First-principles data

the full-Heusler Ni2MnSn(110) surface (8.4 Å film) was studied in DFT (PBEsol), where its work function φ equals 4.5 eV. Within r2SCAN meta-GGA, the In2GaAlSb4(11-20) surface (P3m1) (11.2 Å film) is found to have a valence band maximum below the vacuum level of 4.9 eV. Within HSE06 hybrid DFT, CdAl2O4 (I4_1/amd) is found to have a calculated widest band gap in the vicinity of the Fermi level of 4.287 eV and a calculated energy of the lowest unoccupied state relative to the highest occupied state of 4.287 eV. the LuNbO4(001) surface (P2/c) (7.8 Å film) was studied in HSE06@PBE, where its calculated bandgap equals 5.6 eV. Within DFT (PBEsol), the (11-20) surface of LiAgF2 (P63/mmc) (7.3 Å film) is found to have a valence band maximum below the vacuum level of 6.2 eV. Within DFT (PBE), the (11-20) surface of FePd (R-3m) (5.4 Å film) (remark: doubtful: differences from other cells or methods may come from unequal k-meshes, smearings or other settings) is found to have a largest local spin magnetic moment μ_spin of 3.007 Bohr magnetons. The neutral boron interstitial in CoNi3Al4 (Im-3m) (32-atom cell) was studied in DFT (PBE) (remark: doubtful: a missing or small moment may come from starting with too little spin, or none), where its DOS near EF (about ±0.4 eV) equals 0.496 states/eV per atom. A neutral vacant palladium site in HfPdSi (Pnma) (24-atom cell) was studied in HSE06 hybrid DFT, where its calculated energy of the lowest unoccupied state relative to the highest occupied state equals 0.000 eV.